{"compound": "monoclinic TaMgLaCaO6", "space_group": "Pc", "method": "r²SCAN", "density ρ [g/cm3]": 6.47, "cohesive energy Ec [eV/atom]": 6.67}
{"compound": "tetragonal Hf5Ge2Si3O20", "space_group": "I41/amd", "system": "Ni_i center", "method": "the study of a defect (r2SCAN, against HSE06's band edges)", "defect formation energy at mid-gap under the most favorable growth conditions [eV]": 3.08, "nickel interstitial defect formation energy relative to the pure element, with the Fermi level at midgap [eV]": 3.01}
{"compound": "hexagonal Cr2Ti3Si3", "space_group": "P63/mcm", "method": "r²SCAN", "maximum local magnetic moment [μB]": 1.24, "μ0M [T]": 0.00, "magnitude of the spin polarisation of the Fermi-level density of states [%]": 0.00, "E(lowest non-FM order) − E(FM) [meV per magnetic atom]": -21}
{"compound": "Rh2Pb2O7 pyrochlore", "method": "r²SCAN", "mean atomic volume [Å³/atom]": 11.9}
{"compound": "rhombohedral AlZnPSe", "space_group": "R3m", "method": "r2SCAN+rVV10", "decomposition energy (negative if stable) [meV/atom]": 18}
{"compound": "rhombohedral As2S9", "space_group": "R32", "method": "r2SCAN+rVV10, without spin-orbit coupling, over all directions", "electron effective mass [m_0]": 1.45}
{"compound": "monoclinic Hf3Lu8Se18", "space_group": "C2", "method": "r2SCAN+rVV10", "bulk modulus B0 [GPa]": 37}
{"compound": "hexagonal Ir3Y", "space_group": "P63/mmc", "method": "r²SCAN", "mean atomic volume [Å³/atom]": 17.5}
{"compound": "La2UO6", "space_group": "C2/m", "method": "a search for hops corrected in HSE06 (with a learned potential, which alone relaxed some or all structures)", "remark": "here with no correction for the supercell's size", "V_O diffusion barrier E_mig for transport in all three directions at the HSE06 level [eV]": 1.35}
{"compound": "triclinic Mn8Ca7Si17O48", "space_group": "P1", "system": "(1-10) surface", "method": "r2SCAN+U", "γ_surf [J/m^2]": 0.88}
{"compound": "Mg2ZnS3", "space_group": "Cmc21", "method": "r²SCAN", "density ρ [g/cm3]": 2.69, "decomposition energy (negative if stable) [meV/atom]": 24, "cohesive energy Ec [eV/atom]": 3.71}
{"compound": "MgCdS2", "space_group": "I-42d", "system": "(110) surface", "method": "r2SCAN+rVV10", "γ_surf [J/m^2]": 0.68}
{"compound": "Sr2Si2H7", "space_group": "P-3", "method": "r²SCAN", "mean atomic volume [Å³/atom]": 16.0}
{"compound": "orthorhombic SnNi2Co2Mn2Ge", "space_group": "Amm2", "system": "(001) surface", "method": "RPBE", "DFT (RPBE) adsorption energy for O* [eV]": -0.21, "DFT (RPBE) adsorption energy for C* [eV]": 0.99, "difference in energy of adsorption (C minus O) at the GGA-RPBE level [eV]": 1.20}
{"compound": "orthorhombic Co2Er3Ge3", "space_group": "Cmcm", "method": "r²SCAN", "shear modulus G [GPa]": 70, "tensile modulus [GPa]": 172}
{"compound": "monoclinic Sn2Hf4N3", "space_group": "C2/m", "method": "r²SCAN", "decomposition energy (negative if stable) [meV/atom]": 88, "DOS(EF) [per eV per atom]": 0.26}
{"compound": "orthorhombic MnO5P", "space_group": "Pnma", "method": "r2SCAN+U", "calculated E_gap [eV]": 0.93}
{"compound": "tetragonal HgBa2Te2", "space_group": "P4/nmm", "method": "r2SCAN+rVV10", "bulk modulus B0 [GPa]": 29}
{"compound": "Al2VO4", "space_group": "Imma", "system": "neutral V vacancy", "method": "r2SCAN+U", "change in net spin moment caused by a single vacancy [μB]": 1}
{"compound": "monoclinic ZrSb2O7", "space_group": "C2/c", "system": "(110) surface, alternative termination", "method": "r²SCAN", "γ_surf [J/m^2]": 1.34}
{"compound": "VSb", "space_group": "Cmcm", "method": "r²SCAN", "E_form [eV/atom]": -0.28}
{"compound": "hexagonal CuY3SiS7", "space_group": "P63", "method": "HSE", "calculated smallest valence-to-conduction band separation at the same k-point [eV]": 2.96}
{"compound": "tetragonal Ba6SbB3O9", "space_group": "I4/mcm", "method": "HSE", "net magnetic moment μ [μB per atom]": 0.00}
{"compound": "monoclinic Al4La4BaLi10SiO20", "space_group": "Cm", "system": "(100) surface", "method": "r²SCAN", "γ_surf [J/m^2]": 1.19}